MoRhP2 in P63/mmc, #194
functional: r²SCAN
mean Bader charge (Mo): 0.91 e
mean Bader charge (Rh): -0.01 e
mean Bader charge (P): -0.45 e

WCo3Ni4 in I4/mmm
functional: r²SCAN
formation energy: 0.0 eV/atom

Cd2NiTeO6 in P21/c, #14
functional: r2SCAN+U
field gradient Vzz (Cd): -6.47 ×10²¹ V/m²
field gradient's asymmetry (Cd): 0.35
field gradient Vzz (Ni): -1.40 ×10²¹ V/m²
field gradient's asymmetry (Ni): 0.91
quadrupole coupling size (Ni): 5.50 MHz
highest NQR line (Ni): 3.11 MHz

Pt6Ag5 in C2/m, #12
functional: r²SCAN
states at the Fermi level per eV per atom of its element (Pt 5d): 0.93
states at the Fermi level per eV per atom of its element (Ag 4d): 0.074

V2Mo3Cr in Cmmm, #65
functional: r²SCAN
absorption of a small sphere in water (400 to 700 nm): 9.3 μm²/μm³
absorption of a small sphere in water (700 to 1350 nm): 3.8 μm²/μm³

thallium cadmium chloride (TlCdCl3) in Pnma, #62
functional: r2SCAN+rVV10
elastic constant (C44): 13.3 GPa
elastic constant (C55): 11.2 GPa
elastic constant (C66): 19.2 GPa

CrFeIr in P-6m2, #187
functional: r²SCAN
states at the Fermi level per eV per atom of its element (Cr 3d): 0.49
states at the Fermi level per eV per atom of its element (Fe 3d): 0.28
states at the Fermi level per eV per atom of its element (Ir 5d): 0.51

CaYZnGa in F-43m, #216
functional: r²SCAN
electrons per atom (filled shells, Y 4d): 2.3
band centre from the Fermi level (filled shells, Y 4d): -2.02 eV
electrons per atom (filled shells, Zn 3d): 10
band centre from the Fermi level (filled shells, Zn 3d): -7.46 eV
electrons per atom (filled shells, Ga 4s): 1.4
band centre from the Fermi level (filled shells, Ga 4s): -6.18 eV

thallium tetrafluoroaluminate (TlAlF4) in C2/c, #15
functional: r²SCAN
bulk over shear modulus: 1.69
longitudinal sound speed: 3.83 km/s
transverse sound speed: 2.20 km/s
mean sound speed: 2.45 km/s
Debye temperature: 305 K
minimum lattice thermal conductivity: 0.80 W/(m K)

Mg3Pt2 in Immm, #71
functional: r²SCAN
remark: metallic, and in good metals electrons carry most of the heat
bulk over shear modulus: 2.51
longitudinal sound speed: 4.20 km/s
transverse sound speed: 2.14 km/s
mean sound speed: 2.40 km/s
Debye temperature: 274 K
minimum lattice thermal conductivity: 0.69 W/(m K)

Pt5CdP in P4/mmm, #123
functional: r²SCAN
interband ε2 (0.5 eV): 34
interband ε2 (0.75 eV): 39
interband ε2 (1 eV): 54
interband ε2 (1.25 eV): 40
interband ε2 (1.5 eV): 31
interband ε2 (2 eV): 29

MoCrIr2 in P4/mmm
functional: r²SCAN
plasma frequency: 5.58 eV
rms Fermi velocity: 4.93 ×10⁵ m/s
resistivity times mean free path: 8.49 ×10⁻¹⁶ Ω m²
lowest plasma frequency: 4.55 eV
highest plasma frequency: 6.03 eV
resistivity times mean free path along best axis: 7.53 ×10⁻¹⁶ Ω m²